Simulation summary

FePd4Pt5 in Cmmm by DFT (r2SCAN) → G 74 GPa, E-modulus 200 GPa
Fe5Ni4 in I4/mmm by DFT (r2SCAN) → G 72 GPa, E-modulus 193 GPa
Co7NiSi16 in Fm-3m by DFT (r2SCAN) → G 84 GPa, E-modulus 221 GPa
Nb3Fe8Al in P3m1 by DFT (r2SCAN) → G 87 GPa, E-modulus 220 GPa